Calculated properties

## Hf4SiN3 [P6_3/mmc], neutral C at an interstitial site, 48-atom host supercell
r2SCAN results
density of states N(E) averaged over approximately EF ± 0.4 eV: 0.297 states/eV per atom

## Mo3Sb [Pm-3n]
SG4 results
bulk modulus: 243 GPa

## TiPSe (100) [Immm], t_film = 10.0 Å
r2SCAN+SOC results
density of states N(E) averaged over approximately EF ± 0.2 eV: 0.320 states/eV per atom

## KLaCdF6 [P-6]
HSE06 results
electron effective mass: 0.65 m_e

## Hf4S4SeTe3 [P3m1], Nb-on-Hf substitution (next to 3 S and 3 Se), 1 of 12 replaced
PET-MAD-S 1.6 (machine-learned potential) results
remark: doubtful: it includes the strain energy of another functional's geometry
energy of substitution: 2.40 eV

## In4GaP4As [Imm2]
HSE06 results
computed smallest direct gap: 1.220 eV

## ZrTiPd (001) [P4/nmm], t_film = 10.5 Å
PBEsol results
density of states N(E) averaged over approximately EF ± 0.2 eV: 1.869 states/eV per atom

## Ca2CdO3 [Immm], (001) surface, 5.0 Å film
PBEsol results
E_surf: 1.65 J m-2

## La2AgBi [P4/mmm], neutral Bi vacancy, supercell size: 32 atoms, reference: pure elements
r2SCAN results
ΔEf: 2.91 eV

## AgAl (001) [P2_1/m], t_film = 6.6 Å
PET-OMat-S (machine-learned potential) results
E_surf: 0.74 J m-2

## Ni2B [I4/mcm], Al-on-B substitution, 12.5% Al substitution
r2SCAN results
density of states N(E) averaged over approximately EF ± 0.4 eV: 0.641 states/eV per atom

## 6H-BaFeO3
r2SCAN results
formation energy: -2.24 eV per atom

## Ba2SrAl2SnO9 [P-3m1]
PBEsol results
density of states N(E) averaged over approximately EF ± 0.4 eV: 0.708 states/eV per atom
enthalpy of mixing ΔH_mix from the P-3m1 end members Sr3Al2SnO9 and Ba3Al2SnO9: 1.218 meV atom⁻¹

## Y5Ru4Ga [P4/mmm]
PET-OMAD-S (machine-learned potential) results
min. optical phonon freq. at Γ (imag. as negative): 40.57 cm⁻¹

## BaCo2Ga3 [Cmcm], neutral Ga-on-Co antisite defect, 24-atom host supercell
PBEsol results
remark: doubtful: the average over energy may be far from the value at the Fermi level itself, and can even change the other way
density of states N(E) averaged over approximately EF ± 0.4 eV: 0.686 states/eV per atom

## NiAs-type TiSe, Cd-on-Ti substitution, 1 of 18 replaced
PET-MAD-S 1.6 (machine-learned potential) results
energy of substitution: 2.10 eV